Simulation summary

crystal, case, method, calculated band gap [eV]
HCdOF, "(010) film, about 11 Å thick (on the ordered crystal's own axes), with Br for the outermost F", r2SCAN, 1.71